When Ni at the vanadium position (Ni_V) in trigonal vanadium nitride (V2N3) [P-3m1] (1 of 14 replaced) is calculated with DFT-PBEsol, the substitutional energy is 3.3 eV.
We ran DFT-PBEsol on F at the O position (F_O) (site 1 of 3) in orthorhombic Sn3GeO8 [Immm] (1 of 16 replaced) and found that its substitutional energy is 0.1 eV.
We ran PET-OMat-S (machine-learned potential) on Ge at the Si position (Ge_Si) (site 4 of 8) in monoclinic tungsten molybdenum silicide (WMoSi4) [P2] (1 of 24 replaced) and found that its substitutional energy is 0.8 eV.
When Ru at the Co position (Ru_Co) (site 5 of 6) in orthorhombic Mn-Fe-Co compound MnFeCo6 [Pmm2] (1 of 24 replaced) is calculated with PET-OMat-S (machine-learned potential), the substitutional energy is 0.2 eV.
When Al at the Si position (Al_Si) (14-fold site) in orthorhombic titanium tantalum silicide (TiTaSi4) [F222] (1 of 24 replaced) is calculated with MACE-MPA-0 (machine-learned potential), the substitutional energy is 0.4 eV.
When Sc at the Ti position (Sc_Ti) (site 1 of 3) in trigonal TiSiC2 [P3m1] (1 of 9 replaced) is calculated with DFT-PBEsol, the substitutional energy is 1.1 eV.
We ran DFT (LDA) on Pd substituting for Au in Au [Fm-3m] (1 in 27) (remark: doubtful: it includes the strain energy of another functional's geometry) and found that its substitutional energy is -0.5 eV.
When In substituting for Pd in PdGa5 [I4/mcm] (1 in 4) is calculated with SevenNet-l3i5 (machine-learned potential), the substitutional energy is 2.2 eV.
When Si at the Ga position (Si_Ga) (site 3 of 4) in trigonal Ga4Se3S [P3m1] (1 of 16 replaced) is calculated with PBE+D3(BJ) (remark: doubtful), the substitutional energy is 1.7 eV.
When Cs at the Rb position (Cs_Rb) in cubic Rb2TeBr6 (1 of 8 replaced) is calculated with PBE+D3(BJ) (remark: doubtful: it includes the strain energy of another functional's geometry), the substitutional energy is -0.2 eV.
When Pb substituting for Mg in MgAl3B8 [P6/mmm] (1 in 4) is calculated with PET-MAD-S 1.6 (machine-learned potential), the substitutional energy is 4.2 eV.
When Ga at the Cd position (Ga_Cd) in rhombohedral cadmium platinum fluoride (CdPtF6) [R-3] (1 of 4 replaced) is calculated with PET-OMat-S (machine-learned potential), the substitutional energy is -0.4 eV.
We ran DFT-PBE on Sb substituting for Sn in SnSi5 [I-4m2] (1 in 5) (remark: doubtful: it includes the strain energy of another functional's geometry) and found that its substitutional energy is 0.5 eV.
We ran MACE-MPA-0 (machine-learned potential) on Sb at the Sn position (Sb_Sn) in monoclinic SnSi5Ge6 [C2] (1 of 4 replaced) and found that its substitutional energy is -0.1 eV.
When Hg at the Al position (Hg_Al) (site 1 of 2) in trigonal gallium aluminum antimonide (Ga2AlSb3) [P3m1] (1 of 6 replaced) is calculated with rSCAN (remark: doubtful: it includes the strain energy of another functional's geometry), the substitutional energy is 1.1 eV.
When Ga at the Al position (Ga_Al) in θ-Al2Cu [I4/mcm] (1 of 16 replaced) is calculated with DFT-PBE, the substitutional energy is 0.2 eV.